Simulation summary

Compound, Symmetry, Case, Theory, Mean in-plane stress σ_∥ (positive = tensile) [GPa]
InAl3S4, "P63mc, hexagonal", "+3% biaxial strain parallel to (0001), zero out-of-plane strain", rev-vdW-DF2, 3.422
InBi, "P4/nmm, tetragonal", "biaxial ε_∥ = -1.2%, (100) plane", PBEsol, -0.641
Pb3SnSeTe2S, "Pmm2, orthorhombic", "biaxial ε_∥ = -1.6%, (001) plane", HSE06, -1.583
In2Ga2SeTe3, "R3m, rhombohedral", "biaxial ε_∥ = -2.4%, (0001) plane", r²SCAN, -1.927
GaAlBi2, "Pmm2, orthorhombic", "biaxial ε_∥ = -1.5%, (001) plane", r²SCAN, -1.040
MnS2, "P63mc, hexagonal", "-3.6% biaxial strain parallel to (0001), zero out-of-plane strain", rev-vdW-DF2, -4.116
Pb5SnSe6, P-3m1, "+3% biaxial strain in the (11-20) plane, other dimensions held", r²SCAN, 3.164
WFe2Ni, "P4/mmm, tetragonal", "biaxial ε_∥ = +0.8%, (001) plane", r²SCAN, 2.474